AsPd$_{3}$Pt in C2/m, monoclinic by PET-MAD-S 1.6 (machine-learned potential) → Θ$_{D}$ (elastic) 259.9 K
Mo$_{2}$S$_{6}$W in Cm, monoclinic by r2SCAN+D3(BJ) → calculated max. energy gap near E$_{F}$ 0.989 eV, calculated energy of the lowest unoccupied state relative to the highest occupied state 0.989 eV